Computed values

Task: estimate the r2SCAN result for rhombohedral Be7 Cu1 Zn4 [R3̄m].
Answer: shear modulus 90 GPa and Young's modulus 217 GPa

Task: estimate the r2SCAN result for trigonal Mo1 Ni1 P1 S2 [P3m1].
Answer: shear modulus 24 GPa and Young's modulus 60 GPa

Q: What does r2SCAN give for Pa2SnO6 [C2/c]?
A: The shear modulus is 51 GPa and the Young's modulus is 132 GPa.

Task: estimate the r2SCAN+rVV10 result for cubic Li1 Rh1 Sn1 Zn1 [F4̄3m].
Answer: shear modulus 37 GPa and Young's modulus 101 GPa